Simulation summary

According to CHGNet 0.3.0 (machine-learned potential), ordered GaAs0.8Sb0.2 in Imm2, No. 44 (+1.5% biaxial strain in the (010) plane, other dimensions held) has a strain energy of 2.841 meV/atom and an average in-plane stress (tensile positive) of 1.204 GPa.

According to GGA-PBEsol, SnGe2SeTe2 in P3m1 (+0.75% biaxial strain in the (0001) plane) has a strain energy of 0.841 meV/atom and an average in-plane stress (tensile positive) of 0.710 GPa.

At the Stillinger-Weber (force field) level, ordered Hg0.75Zn0.25Te in P-4m2, No. 115 (+2.4% biaxial strain in the (001) plane, other dimensions held) shows a strain energy of 11.10 meV/atom and an average in-plane stress (tensile positive) of 2.204 GPa.

At the GGA-PBEsol level, InAlN2 in P3m1 (+1% biaxial strain in the (11-20) plane) shows a strain energy of 2.526 meV/atom and an average in-plane stress (tensile positive) of 3.137 GPa.

At the MACE-MPA-0 (machine-learned potential) level, Sr2Hf2SiCl5 in Immm (-0.5% biaxial strain in the (010) plane) shows a strain energy of 0.313 meV/atom and an average in-plane stress (tensile positive) of -0.406 GPa.

At the PET-MAD-S 1.6+D3(BJ) (machine-learned potential) level, MgZn4S3Se2 in R3m (-2.4% biaxial strain in the (0001) plane) shows a strain energy of 10.53 meV/atom and an average in-plane stress (tensile positive) of -3.420 GPa.

At the DFT-LDA level, ZB indium monophosphide (+2% biaxial strain in the (001) plane, other dimensions held) shows a strain energy of 9.283 meV/atom and an average in-plane stress (tensile positive) of 2.818 GPa.

At the PBE+D4 level, rock-salt caesium bromide in Fm-3m, No. 225 (-3% biaxial strain in the (001) plane) shows a strain energy of 9.929 meV/atom and an average in-plane stress (tensile positive) of -1.163 GPa.